Formula & Symmetry & Case & Method & Result \\
\hline
tetragonal Ag5 Al2 & I4/mmm, tetragonal & - & PBEsol & density of states within about 0.2 eV of the Fermi level 0.243 states/eV per atom; elastic constant C11 139.6 GPa; elastic constant C12 98.95 GPa; elastic constant C13 116.7 GPa; elastic constant C33 103.7 GPa; elastic constant C44 68.42 GPa \\
tetragonal Hf4 Nb1 Zn5 & P4/mmm, tetragonal & (101) facet, thickness t = 6.5 Å & r2SCAN & density of states within about 0.2 eV of the Fermi level 0.981 states/eV per atom \\
cubic In1 Mg1 Sc1 Zn1 & F-43m, cubic & (110) facet, thickness t = 16.8 Å & r2SCAN & density of states within about 0.2 eV of the Fermi level 0.412 states/eV per atom \\
Au3Cu2Zn3 & P-62m & (10-10) surface, 18.1 Å film & HSE06 & density of states within about 0.2 eV of the Fermi level 0.257 states/eV per atom \\
orthorhombic Ni1 Si1 W1 & Pnma, orthorhombic & (001) facet, thickness t = 6.9 Å & HISS & density of states within about 0.2 eV of the Fermi level 0.353 states/eV per atom \\
tetragonal Hf1 N4 Ti2 Zr1 & P4mm, tetragonal & - & HSE06 & density of states within about 0.2 eV of the Fermi level 0.321 states/eV per atom \\
orthorhombic Si6 Ti2 V1 & C222, orthorhombic & - & LDA & density of states within about 0.2 eV of the Fermi level 0.345 states/eV per atom \\
Hf5Fe4Al & P4/mmm & (110) surface, 8.8 Å film & HSE06 & density of states within about 0.2 eV of the Fermi level 0.341 states/eV per atom; spin polarisation near the Fermi level -5.18 %; largest spin moment on one atom 2.516 μB \\
Sc2 Y3 & - & (001) surface slab, ~8 Å thick ({11-21} of the parent hexagonal lattice) & PBEsol & density of states within about 0.2 eV of the Fermi level 1.948 states/eV per atom \\
Rh2InSn & I4/mmm & (100) surface, 4.4 Å film & HSE06 & density of states within about 0.2 eV of the Fermi level 0.548 states/eV per atom \\
tetragonal Au4 Rh1 Sc5 & P4/mmm, tetragonal & (110) facet, thickness t = 7.0 Å & LDA & density of states within about 0.2 eV of the Fermi level 0.884 states/eV per atom \\
Ti2Se & C2/m & (001) surface, 9.1 Å film & r2SCAN+SOC & density of states within about 0.2 eV of the Fermi level 0.830 states/eV per atom \\